Simulation summary

When a substitutional In impurity at the Zn site (5-fold site) in orthorhombic Sr2PdZn3Ga4 (space group C222) (site fraction 1/9) is calculated with HSE06, the density of states within about 0.4 eV of the Fermi energy is 0.349 states/eV per atom.

We ran r2SCAN on a neutral Ag vacancy (site 4 of 5) in tetragonal Ag5Cu4 (space group I4mm) (calculated in a cell of 36 atoms) and found that its density of states within about 0.4 eV of the Fermi energy is 0.285 states/eV per atom.

When a neutral Sc-on-Pd antisite in rhombohedral Sc4Pd2AgGa (space group R-3m) (calculated in a cell of 32 atoms) is calculated with r2SCAN, the density of states within about 0.4 eV of the Fermi energy is 0.738 states/eV per atom.

We ran r2SCAN on In substituting for Ta in Sr2ZrTaO6 (space group P-1) (1 in 4) and found that its density of states within about 0.4 eV of the Fermi energy is 0.145 states/eV per atom.

We ran HSEsol on Al substituting for Mg in Mg2Pt (space group I4/mcm) (1 in 16) and found that its density of states within about 0.4 eV of the Fermi energy is 0.279 states/eV per atom.

When LaPd4Sn2 (space group P42/mnm) is calculated with MS0, the density of states within about 0.4 eV of the Fermi energy is 0.554 states/eV per atom.

We ran vdW-DF2 on a neutral Te-on-As antisite (site 1 of 2) in monoclinic Sc6Sb2As3Te (space group C2/m) (calculated in a cell of 36 atoms) and found that its density of states within about 0.4 eV of the Fermi energy is 0.364 states/eV per atom.

We ran PBEsol on orthorhombic Ni4Cu2Ag (space group Amm2) and found that its density of states within about 0.4 eV of the Fermi energy is 1.125 states/eV per atom, its spin polarization near the Fermi level is -47.13 %, its maximum local spin moment is 0.508 μ_B and its enthalpy of mixing ΔH_mix from the I4/mmm end members Ni4Cu3 and Ni4Ag3 is 30.73 meV atom⁻¹.

When Ag12Sn3Sb (space group Fmm2) is calculated with GAM, the density of states within about 0.4 eV of the Fermi energy is 0.254 states/eV per atom.

When a neutral As-on-Ga antisite (site 2 of 2) in orthorhombic Ga2NAs (space group Pmc21) (calculated in a cell of 32 atoms) is calculated with HSE06, the density of states within about 0.4 eV of the Fermi energy is 0.006 states/eV per atom.

We ran r2SCAN on orthorhombic Y3AuZn2Al2Ga (space group Amm2) and found that its density of states within about 0.4 eV of the Fermi energy is 0.441 states/eV per atom and its enthalpy of mixing ΔH_mix from the P-62m end members Y3AuZn2Al3 and Y3AuZn2Ga3 is -2.925 meV atom⁻¹.

We ran PBEsol on a substitutional Cu impurity at the Al site (site 2 of 5) in monoclinic CoAl7 (space group P2/m) (site fraction 1/28) and found that its density of states within about 0.4 eV of the Fermi energy is 0.461 states/eV per atom.

When a substitutional Ni impurity at the Co site (6-fold site) in cubic Hf4Co7Ge6 (space group Im-3m) (site fraction 1/14) is calculated with r2SCAN, the density of states within about 0.4 eV of the Fermi energy is 0.512 states/eV per atom.

We ran vdW-DF3-opt1 on a substitutional In impurity at the Pd site in tetragonal MoPd2 (space group I4/mmm) (site fraction 1/18) and found that its density of states within about 0.4 eV of the Fermi energy is 0.767 states/eV per atom.

When a neutral As interstitial in Fr3As (space group P63/mmc) (24-atom cell) is calculated with r2SCAN, the density of states within about 0.4 eV of the Fermi energy is 1.132 states/eV per atom.

We ran r2SCAN on Ca2Cu3AlGe4 (space group P-4m2) and found that its density of states within about 0.4 eV of the Fermi energy is 0.273 states/eV per atom.